fluorinated monoclinic HfO2(-111) with a surface F density of 18.3 × 10¹⁴ cm⁻², surface Hf atom (bonded to 4 F and O, and to 2 N of the adsorbate; 0.1 Å below the adsorbate-free surface's top heavy atom) beside intact adsorbed SiH(NMe2)3, θ = 0.76 nm⁻²
functional: HSE06 ΔSCF on r2SCAN+rVV10 geometries
remark: its lab check passed, but had no case like this; the surface is metastable, as it has a lower form; a bond of the surface opens; less sure for a transition metal in a compound
Hf 4f7/2 relative binding energy (substrate line set to zero): 1.11 eV